[r²SCAN] mercury(II) telluride in #216: lattice constant a = 6.578 Å, density = 7.658 g/cm³, mean distance to the nearest neighbour = 2.848 Å, shortest distance from Te to its first shell of neighbours = 2.848 Å, longest distance from Te to its first shell of neighbours = 2.848 Å; vs measured: a = 6.453 Å (zincblende, 300 K), density 8.08 g/cm³ (zincblende)
[GGA-PBEsol] Lu3N2 in P-3m1, on the lattice of Sc3N2: resistivity times mean free path, ρλ (along c) = 66.34 10⁻¹⁶ Ω m²
[r²SCAN] ordered PbMgS1.5Se0.5 in #25: calculated band gap = 1.1 eV
[GGA-PBEsol] NaCd2InSe4 in I-42m: elastic Debye temperature = 162.4 K
[BEEF-vdW] ordered Mg0.75Hg0.25O in #187: shear modulus (Hill average) = 20.58 GPa, Young's modulus (Hill average) = 57.72 GPa, elastic constant C11 = 141.5 GPa, elastic constant C12 = 128.7 GPa, elastic constant C13 = 67.16 GPa, elastic constant C33 = 113.5 GPa
[rSCAN] BaZnPH in #156: volume = 20 Å³/atom
[r²SCAN] KGaSn in #194: density = 3.829 g/cm³, mean distance to the nearest neighbour = 3.015 Å, lattice constant a = 4.530 Å, lattice constant c = 11.10 Å, mean distance from the Sn site to its 3 nearest neighbours = 2.616 Å
[SevenNet-0 (machine-learned potential)] BeHgGeTe4 in #82: shear modulus (Hill average) = 9.69 GPa, Young's modulus (Hill average) = 25.96 GPa, elastic constant C11 = 36.56 GPa, elastic constant C12 = 24.77 GPa, elastic constant C13 = 21.76 GPa, elastic constant C33 = 33.19 GPa
[r²SCAN] Yb2AgRu3Si4 in #21: calculated band gap = 0.0 eV
[TASK] BaAuSn in #194, +0.75% biaxial strain in the (11-20) plane: density of states within about 0.2 eV of the Fermi level = 0.884 states/eV per atom
[LDA] ScTaP2 in #141: density of states within about 0.2 eV of the Fermi level = 0.496 states/eV per atom
[GGA-PBEsol] NaSrIrH6 in #216: volume = 11 Å³/atom